First-principles data

r²SCAN predicts that the 193Ir Mössbauer spectrum of YIrSn3 (I4mm) has a quadrupole splitting (Ir) of -1.42 mm/s, a field gradient Vzz (Ir) of -9.19 ×10²¹ V/m² and a field gradient's asymmetry (Ir) of 0.00.
r²SCAN+rVV10 gives SrGeSe<sub>2</sub> (Pmc2<sub>1</sub>) a rms displacement along one axis at 0 K (Sr) of 0.044 Å, a rms displacement along one axis at 0 K (Ge) of 0.047 Å and a rms displacement along one axis at 0 K (Se) of 0.045 Å.
r²SCAN gives Au-197 Mossbauer data on Nb<sub>4</sub>AuC<sub>2</sub>S (P-6m2) a quadrupole splitting (Au) of -3.48 mm/s, a field gradient Vzz (Au) of -32.8 ×10²¹ V/m² and a field gradient's asymmetry (Au) of 0.00.
r²SCAN predicts that AgCuPS<sub>4</sub> (I-4) has a rms displacement along one axis at 0 K (Ag) of 0.054 Å, a rms displacement along one axis at 0 K (Cu) of 0.053 Å, a rms displacement along one axis at 0 K (P) of 0.049 Å and a rms displacement along one axis at 0 K (S) of 0.058 Å.
r²SCAN predicts that the InSb–a-Ti<sub>0.8</sub>Ta<sub>0.2</sub>O<sub>2.1</sub> interface (remark: a learned potential made the glass; this method failed its lab check) has an insulator density of 3.971 g/cm³ and an insulator's optical permittivity of 4.258.
HSE06 + spin-orbit coupling predicts that electrons in HfB2O5 (P21/c) has a highest power factor over relaxation time (with a coefficient of at least 100 microvolt per K, 300 K) of 7.1 ×10¹⁰ W/(m K² s).
r²SCAN+rVV10 predicts that CsAuS<sub>2</sub> (P4/mbm) has a quadrupole coupling size (Au) of 284 MHz and a highest NQR line (Au) of 150 MHz.
r²SCAN gives Ta<sub>2</sub>B/Ga<sub>2</sub>AsP(110) an interface energy of 0.88 J/m².
r²SCAN + spin-orbit coupling gives SrMnPF (P4/nmm) a magnetic anisotropy constant of 0.28 MJ/m³.
r²SCAN + spin-orbit coupling predicts that SrMnIn<sub>4</sub> (Cmcm) has a magnetic anisotropy constant of 0.047 MJ/m³ and a magnetic anisotropy energy of 0.045 meV per magnetic atom.
HSE predicts that the Sr<sub>La</sub>-N<sub>O</sub> complex in rhombohedral LaAlO<sub>3</sub> has a metastable transition level above valence band (+4/+3) of 0.34 eV, a metastable transition level below conduction band (+4/+3) of 5.12 eV, a metastable transition level above valence band (0/-1) of 1.49 eV and a metastable transition level below conduction band (0/-1) of 3.97 eV.
DD-RSH-CAM gives interstitial Ti in zinc-blende InP (F-43m) a transition level above valence band (+4/+3) of 0.00 eV, a transition level below conduction band (+4/+3) of 1.45 eV, a transition level above valence band (+3/+2) of 0.43 eV and a transition level below conduction band (+3/+2) of 1.03 eV.
r²SCAN predicts that Au-197 Mossbauer data on ScAu<sub>2</sub>Zn<sub>4</sub> (P4<sub>2</sub>/mnm) has a quadrupole splitting (Au) of 2.65 mm/s, a field gradient Vzz (Au) of 23.6 ×10²¹ V/m² and a field gradient's asymmetry (Au) of 0.59.
r²SCAN+rVV10 with HSE06 band edges predicts that the Sn<sub>Sb</sub> defect in kermesite (Sb<sub>2</sub>OS<sub>2</sub>) (site 2i at 0.33 0.85 0.59, in the growth that favours it most) (remark: further charges may be stable) has a formation energy with Fermi level at valence band top (charge 0) of 1.23 eV.
r²SCAN+rVV10 predicts that P-6m2 NbN(10-10) on P-43m Cu3NbSe4(100) has an interface dipole of -0.31 eV.
r²SCAN predicts that Ir-193 Mossbauer data on CaLa<sub>2</sub>Ir (R-3m) has a quadrupole splitting (Ir) of -0.50 mm/s, a field gradient Vzz (Ir) of -3.23 ×10²¹ V/m² and a field gradient's asymmetry (Ir) of 0.00.
r²SCAN predicts that Fe2RhPt8 (C2/m) has a field gradient's asymmetry (Rh) of 0.45.
r²SCAN + spin-orbit coupling predicts that Co<sub>2</sub>NiPdAl<sub>4</sub> (R-3m) has an orbital moments (spins along c, Co) of 0.040 μB and an orbital moments (spins along a, Co) of 0.040 μB.
r²SCAN+rVV10 gives RbAuHfTe<sub>3</sub> (P2<sub>1</sub>/m) a quadrupole coupling size (Au) of 51.2 MHz, a highest NQR line (Au) of 28.0 MHz and a field gradient's asymmetry (Hf) of 0.16.
r²SCAN+rVV10 gives ThBrCl (P3m1) a formation energy of -1.91 eV/atom.
GW (G₀W₀@r²SCAN) gives chalcopyrite CuGaTe<sub>2</sub> a calculated least direct gap of 1.41 eV, a calculated band gap with spin-orbit coupling of 1.23 eV and a calculated least direct gap with spin-orbit coupling of 1.23 eV. Measurements on it find a band gap of 1.23 eV (chalcopyrite) and a band gap of 1.2 eV (chalcopyrite, 300 K).
r²SCAN with HSE06 band edges gives interstitial H in Ba3Ti2O7 (Fmm2) (in the growth that favours it most) a formation energy with Fermi level in mid gap of 0.23 eV.
r²SCAN+rVV10 with HSE06 band edges gives the Pbca ZnSb(010)/Immm CsS(101) interface (remark: this method missed its lab check) a valence offset (film less substrate) of -0.02 eV and a conduction offset (film less substrate) of -2.14 eV.
r²SCAN gives BaPt2GeSb (P21/m) an elastic constant (C12) of 54.6 GPa and an elastic constant (C22) of 163 GPa.
HSE06 + spin-orbit coupling predicts that p-type conduction in C<sub>6</sub>H<sub>5</sub>NO<sub>7</sub>PbS (P-1) has a highest power factor over relaxation time (900 K) of 15 ×10¹⁰ W/(m K² s).
r²SCAN with HSE06 band edges gives the Nb<sub>W</sub> defect in Sr<sub>3</sub>WN<sub>4</sub> (Pmn2<sub>1</sub>) (in the growth that favours it most) a formation energy with Fermi level in mid gap of 0.80 eV.
r²SCAN gives VIr<sub>4</sub>Ga<sub>3</sub> (I4/mmm) a mean spins with what they induce (V) of 0.19 μB.
HSE gives the Ti<sub>Hf</sub> defect in ordered Hf<sub>0.5</sub>Ti<sub>0.5</sub>O<sub>2</sub> (P-1) a transition level above valence band (+3/+2) of 0.59 eV, a transition level below conduction band (+3/+2) of 4.37 eV, a transition level above valence band (+2/0) of 1.13 eV, a transition level below conduction band (+2/0) of 3.82 eV, a transition level above valence band (0/-1) of 3.68 eV and a transition level below conduction band (0/-1) of 1.28 eV.
r²SCAN + spin-orbit coupling gives VMnRuIr (F-43m) a magnetic anisotropy constant of -0.32 MJ/m³ and a magnetic anisotropy energy of -0.11 meV per magnetic atom.
r²SCAN with HSE06 band edges predicts that the Al<sub>Ge</sub> defect in Zr<sub>3</sub>GeO<sub>8</sub> (I-42m) (in the growth that favours it most) has a formation energy with Fermi level in mid gap of 0.22 eV.
r²SCAN+rVV10 with HSE06 band edges predicts that the P6<sub>3</sub>mc AlN(11-20)/Fm-3m SrO(100) interface has a valence offset (film less substrate) of 2.24 eV and a conduction offset (film less substrate) of 3.11 eV.
r²SCAN + spin-orbit coupling predicts that Sc<sub>3</sub>VO (P4/mmm) has a magnetic anisotropy constant of -0.18 MJ/m³ and a magnetic anisotropy energy of -0.10 meV per magnetic atom.